First-principles data

DFT-r2SCAN gives VMoCr2 in F-43m an E_form of 0.1 eV/atom.
DFT-r2SCAN predicts that La2MgIr4P3 in P-4m2 has a phosphorus 3p occupation number per atom of 3.6 and a normalized first moment of the occupied P 3p projected density of states about E_F of -5.14 eV.
DFT-r2SCAN gives Ti4CrBi2 in I4/mcm a C11 of 145 GPa, a C12 of 43.0 GPa, a C13 of 37.6 GPa, a C33 of 123 GPa, a C44 of 43.3 GPa and a C66 of 62.1 GPa.
DFT-HSE06 predicts that LiAmW2O8 in P2/c has a calculated direct gap E_g^dir of 3.03 eV.
DFT-r2SCAN predicts that CaCuSi in Imm2 has a shear modulus G of 49.8 GPa, a tensile modulus of 122 GPa, a Poisson's ratio ν of 0.23, a D_calc of 4.00 g/cm³, a bulk modulus under hydrostatic loading of 73.2 GPa and a universal anisotropy of 0.37.
DFT-r2SCAN predicts that YZr2Co9 in R-3m has an Y 4d partial density of states at the Fermi level per eV per Y atom of 0.48, a Zr 4d partial density of states at the Fermi level per eV per Zr atom of 0.67 and a Co 3d partial density of states at the Fermi level per eV per Co atom of 1.08.
r²SCAN+U predicts that ZnMn2GeO6 in R3 has a depth of the opposite-spin VBM below the overall VBM of 1.75 eV and an onset of opposite-spin states above the bottom of the conduction band of 1.03 eV.
DFT-r2SCAN predicts that La8AuGe5 in I-4 (remark: metallic, and in good metals electrons carry most of the heat) has a Pugh ratio (K/G) of 2.44, a longitudinal sound velocity v_L of 3.46 km/s, a transverse speed of sound of 1.78 km/s, a Debye-averaged speed of sound of 2.00 km/s, a Debye temp. of 193 K and a minimum lattice thermal conductivity κ_min of 0.41 W m-1 K-1.
DFT-r2SCAN gives CsBe2P3O10 in C2/c a cesium 5p occupation number per atom of 6.0, a cesium 5p band centre (filled states only, valence band top at zero) of -5.16 eV, a phosphorus 3p occupation number per atom of 1.1, a phosphorus 3p band centre (filled states only, valence band top at zero) of -5.35 eV, an oxygen 2p occupation number per atom of 5.0 and an oxygen 2p band centre (filled states only, valence band top at zero) of -2.84 eV.
DFT-r2SCAN gives Mg2Pd3Ga in Cmmm a small-sphere absorption in water over the 400–700 nm range of 36 μm²/μm³ and a small-sphere absorption in water over the 700–1350 nm range of 2.5 μm²/μm³.
r²SCAN+rVV10 predicts that RbPbInCl4 in I4mm has a calculated E_gap of 2.9 eV.
DFT-r2SCAN gives Ti5MoAl2 in I4/mmm an average volume per atom of 16 Å3/atom.